Calculated properties

[LAK with a full core hole on r²SCAN geometries] amorphous ternary oxide containing gallium and zinc in a mole ratio of 1 to 2, O atom (neighbours Ga at 1.81 Å (which has 4 O), Zn at 1.88 Å (4 O), Zn at 2.06 Å (5 O)), defect-free, quenched sample 6, rearranged to a lower form, 1 eV broadening, energy scale calibrated to ZnO's measured peak (remark: such values missed their lab check; a learned potential made the glass): onset of the O K-edge absorption (where the cross-section reaches 0.25 Mb) = 531.81 eV, centroid of the O K-edge absorption (over 528 to 548 eV) = 538.66 eV, peak energy of the O K-edge absorption (1st of 4 peaks) = 534.3 eV, peak energy of the O K-edge absorption (2nd of 4 peaks) = 536.9 eV, peak energy of the O K-edge absorption (3rd of 4 peaks) = 541.0 eV, peak energy of the O K-edge absorption (4th of 4 peaks) = 543.8 eV
[DFT (r2SCAN)] BP (space group F-43m), (110) surface, 19.2 Å slab, relaxed in the 1×1 cell, cut between atomic planes 1.60 Å apart, with B and P outermost on both sides (remark: may be a surface state): depth of the highest filled level below the vacuum level = 5.66 eV
[r²SCAN ΔSCF on r²SCAN+rVV10 geometries] F/AlN(0001) at θ = 0.75 F per surface Al, surface Al atom (bonded to F and 3 N; 1.7 Å below the adsorbate-free surface's top heavy atom; one of 2 alike) beside intact adsorbed WF6, coverage 1.00 per nm² (remark: its lab check passed, but had no case like this; the slab has an unscreened polarization field; a bond of the surface opens): final-state (screening) part of the Al 2p3/2 shift (relative to the substrate's own line) = 0.43 eV
[LAK ΔSCF on r²SCAN geometries] amorphous In-Ga-Zn oxide (In:Ga:Zn = 5:1:3), O atom (neighbours Ga at 1.83 Å (which has 4 O), In at 2.07 Å (6 O), In at 2.17 Å (4 O), In at 2.37 Å (6 O); 3.84 Å from the defect) at an O vacancy holding one H (charge -1; as H on metal; the missing O was bonded to 2 In and 2 Zn; nearest metals Zn at 1.7 Å, Zn at 2.0 Å, In at 2.3 Å, In at 2.4 Å and Ga at 3.5 Å) (remark: not checked against measurements; a learned potential made the glass; it may ionize in a larger cell; metals trap two of the electrons, and in HSE06 such forms are almost never as stable as charge +1; without the cell's charged background, about 0.2 eV higher per unit of positive charge): core-level O 1s binding-energy shift (relative to its element's mean in the defect-free film) = 0.00 eV
[optB86b-vdW] monolayer PtS2 on a polar monolayer of CuInP2S6, √3×√3 on 1×1 cells, rotated by 30°, the polar layer strained to fit, the polar layer's dipole towards PtS2, which lies on its side with the Cu (remark: not checked against measurements; this method probably binds layers somewhat too strongly): interlayer binding energy = 23.26 meV/Å²
[HSE06 on r²SCAN+rVV10 geometries] Lu-doped polar orthorhombic Hf0.5Zr0.5O2 (Pca2₁) with Lu on 6.25% of cation sites and charge-compensating vacancies on 1.56% of O sites, clamped to the polar phase's (001) plane at -2% biaxial strain, in its own lowest orientation, one quasi-random Hf15Zr15Lu2O63 cell (remark: not checked against measurements): highest filled level relative to the polar Pca21 film's (aligned at the anions) = -0.08 eV, lowest empty level relative to the polar Pca21 film's (aligned at the anions) = -0.05 eV
[DFT (r2SCAN)] non-crystalline InGaZnO4, O atom (neighbours Zn at 1.93 Å (which has 5 O), In at 2.09 Å (5 O), In at 2.12 Å (4 O), Zn at 2.36 Å (4 O); 4.39 Å from the defect) at an O vacancy holding one H (charge 0; as H on metal; the missing O was bonded to 3 In; nearest metals In at 2.0 Å, In at 2.2 Å, In at 2.3 Å, Zn at 3.1 Å and In at 3.1 Å) (remark: not checked against measurements; a learned potential made the glass; the structure isn't a minimum in HSE06; it may ionize in a larger cell; this form is never the stable one in HSE06): isotropic ¹⁷O hyperfine coupling = -56.2 MHz, principal ¹⁷O hyperfine value (smallest in size) = -46.4 MHz, principal ¹⁷O hyperfine value (middle in size) = -46.8 MHz, principal ¹⁷O hyperfine value (largest in size) = -75.3 MHz
[DFT (r2SCAN)] Ru2Al3 (space group No. 139), isolated [100] wire in vacuum, 0.75 nm in diameter,, 10 atoms per repeat, as Al6Ru4 (remark: this method missed its lab check on elements' work functions; magnetic here, unlike the bulk, perhaps spuriously): work function = 4.24 eV
[rev-vdW-DF2] bare Pd(111), ordered monolayer of the carboxylic acid C11H5F17O2 (R-COOH → RCOO* + ½ H2, R = 1H,1H,2H,2H-perfluorodecyl), 2.54 molecules per nm², 1 per cell (remark: not checked against measurements; r2SCAN+rVV10's magnetism here may be an artefact): work function of the uncoated surface = 5.57 eV
[rev-vdW-DF2] atomic boron incorporated interstitially just below the (111)-oriented Mo surface, 1.9 B atoms/nm², most stable site up to 2.15 Å deep (remark: a host atom moved far off its site): largest displacement of a host atom = 1.21 Å, strain energy of the host lattice = 2.15 eV
[HSE06-D3(BJ)//r²SCAN+rVV10] otherwise clean AlAs(110), reaction H* + H* → H2(g) (recombinative desorption) at two top atoms that face each other across a trough (Al-H and As-H), 1.36 nm² cell (remark: its k-points omit Γ, so the gap may be too wide): lowest unoccupied level of the slab (after the step, with any gaseous product gone, relative to vacuum) = -3.79 eV
[HISS] an O dangling bond (backed by one Si) with added H near the interface of SiO2 on Si(110) (model 2), 3.6 Å into the amorphous SiO2 from interface 2 (remark: one site in one model; a lower structure may be missing; the same calculation in HSE06 missed its lab check): binding energy (positive if bound) relative to a free H atom (Fermi level at the VBM of Si) = 5.50 eV, binding energy (positive if bound) relative to a free H atom (Fermi level at mid-gap of Si) = 4.79 eV, binding energy (positive if bound) relative to a free H atom (Fermi level at the CBM of Si) = 4.09 eV